Compound  Case  Functional  Mean atomic volume [A^3/atom]
cubic perovskite BaMoO3  under 4 GPa pressure  PET-MAD-S 1.6 (machine-learned potential)  12.9